Calculations on the (001) surface of MnGaGe (P4/nmm) (17.6 Å film) with LDA (remark: doubtful: it includes the strain energy of another functional's geometry) yield a surface energy of 1.6 J m-2.